Calculated properties

compound & symmetry & system & theory & unpaired-spin count for q = +1 & unpaired-spin count for q = 0 & unpaired-spin count for q = -1 & Pb local moment for q = 0 (PAW sphere) [Bohr magnetons] \\
\hline
α-gallium oxide & R-3c, no. 167 & Pb substituting for Ga & DFT-r2SCAN & 0.0 & 1 & 0.0 & 0.26 \\